Calculated properties

dinickel boride (I4/mcm) by r2SCAN => reflectance dip wavelength 580 nm, reflectivity at the bottom of the spectral dip 53 %
Au4 Sc5 Zn1 (P4/mmm) by r2SCAN => reflectance dip wavelength 500 nm, reflectivity at the bottom of the spectral dip 30 %